DFT results

According to RPBE//rev-vdW-DF2, MoOF<sub>4</sub>(ads) → MoF<sub>4</sub>(ads) + O(ads) on Mo(110) at an Al precoverage of 14.3 nm⁻² (supercell area of 1.12 nm²) (remark: an adsorbed state may be short-lived; it may split as it lands; the barrier may be far too high, as the path may not begin at the reactant's lowest pose; the barrier may be far too high, as the top wasn't joined to the reactant; no saddle, as the path falls straight to the products) has an E<sub>a</sub> along the proposed path (from the adsorbed reactant) of 0.66 eV.
At the r²SCAN+rVV10//rev-vdW-DF2 level, the reaction AlH(hfac)* → Al(hfac)* + H* on Ir(111) (hfac: hexafluoroacetylacetonate) (remark: the same calculation in rev-vdW-DF2 missed its lab check; a bond is so stretched that an adsorbate may be little more than its pieces; no saddle was found on the path) shows an E<sub>a</sub> along the proposed path (from the adsorbed reactant) of 0.15 eV.
At the optB88-vdW//rev-vdW-DF2 level, the reaction Al(hfac)(CH3)2* → Al(CH3)2* + hfac* on Al/Cu-terminated θ-CuAl2(101) (hfac: hexafluoroacetylacetonate) (remark: the same calculation in rev-vdW-DF2 missed its lab check; no saddle, and the path may rise further) shows an E<sub>a</sub> along the proposed path (from the adsorbed reactant) of 0.85 eV and an E<sub>a</sub>,app along the proposed path (gas-phase reactant as reference) of -1.13 eV.
According to RPBE//rev-vdW-DF2, the reaction AlH(CH3)2* → AlH(CH3)* + CH3* on Al-terminated γ-TiAl(110) precovered with 17.5 Al per nm² (supercell area of 1.37 nm²) (remark: an adsorbed state may be short-lived; the barrier may be far too high, as the top wasn't joined to the reactant; no saddle, as the path falls straight to the products) has an E<sub>a</sub> along the proposed path (from the adsorbed reactant) of 0.53 eV.
At the RPBE//rev-vdW-DF2 level, ligand release Al(CH<sub>3</sub>CH(CH<sub>2</sub>)CH<sub>3</sub>)(CH<sub>3</sub>)* → Al(CH<sub>3</sub>)* + CH<sub>3</sub>CH(CH<sub>2</sub>)CH<sub>3</sub>* on the Al-terminated D023 ZrAl<sub>3</sub>(110) slab (remark: no saddle, as the path falls straight to the products; the top lies below the separated reactants or products) shows an E<sub>a</sub> along the proposed path (from the adsorbed reactant) of -0.04 eV.